First-principles data

r²SCAN+D4 run on CuSiSe₂Cl (Pmn2₁, No. 31) finished: magnetic moment = 0.00 μB/atom